First-principles data

* Ga7N2P5 (#119), +1.5% [001] uniaxial strain: PET-OMat-S (machine-learned potential) average volume per atom 18.0 Å^3/atom